At the r2SCAN+rVV10 level, one Nb atom on a free-standing trigonal-prismatic (1H) WSe₂ monolayer missing two adjacent Se atoms from its upper face (remark: not checked against measurements; the top is a crossing of two electronic states; from below, a trap on the path costs more to leave; leaving the opening costs more) shows an out-of-plane diffusion barrier across the sheet from the top side, from the landing site of 3.89 eV and a crossing barrier from the lower face to the upper face, with the landed adatom as initial state of 0.04 eV.

According to RPBE-D3(0) on r2SCAN+rVV10 geometries, O/1H-WSe₂ (one O atom, pristine free-standing monolayer) (remark: r2SCAN+rVV10 missed the one such barrier measured; a lower site may be missing; a trap on the path costs more to leave; the highest hop lies on one face, not in the crossing; partly strain, at r2SCAN+rVV10's lattice constant) has an Ea for sheet penetration from the landing site of 1.56 eV.

According to HSE06+rVV10 on r2SCAN+rVV10 geometries, one Ca atom on free-standing monolayer 1T-PtS2 with one S vacancy in the upper face (remark: not checked against measurements; assumes that the spin changes freely) has an out-of-plane diffusion barrier across the sheet from the top side, from the landing site of 2.76 eV and a crossing barrier from the lower face to the upper face, with the landed adatom as initial state of 3.03 eV.

According to rev-vdW-DF2 on r2SCAN+rVV10 geometries, one Br atom on free-standing monolayer h-BN, four-atom hole around one N (that N and its three neighbours removed) (remark: r2SCAN+rVV10 missed the one such barrier measured; bonds of the sheet break open; the top is no saddle, but the path's highest minimum; a trap on the path costs more to leave; only between two bound sites, not for getting free; leaving the opening costs more; partly strain, at r2SCAN+rVV10's lattice constant) has an Ea for sheet penetration from the landing site of 0.00 eV.

According to r2SCAN+rVV10, lone vanadium atom on a free-standing one-layer 1H-MoSe₂ membrane with a small pore of two neighbouring missing Se columns (remark: not checked against measurements; leaving the opening costs more) has a barrier to cross the sheet from its landing position of 0.74 eV and an Eb for penetration through the sheet, from the most stable site of 0.85 eV.

According to RPBE on r2SCAN+rVV10 geometries, single Na atom on suspended pristine graphene, 2% biaxial tension applied (remark: not checked against measurements) has a barrier to cross the sheet from its landing position of 12.72 eV.

According to RPBE on r2SCAN+rVV10 geometries, isolated Cs atom on free-standing monolayer h-BN with a four-atom hole (one N and its 3 neighbours) passivated by one H on each of its 6 rim atoms (remark: not checked against measurements) has a barrier to cross the sheet from its landing position of 2.73 eV.

According to RPBE on r2SCAN+rVV10 geometries, lone manganese atom on a free-standing one-layer 1H-MoSe₂ membrane with a small pore of two neighbouring missing Se columns (remark: not checked against measurements; the path didn't fully converge; a trap on the path costs more to leave; assumes that the spin changes freely; leaving the opening costs more) has a barrier to cross the sheet from its landing position of 0.36 eV.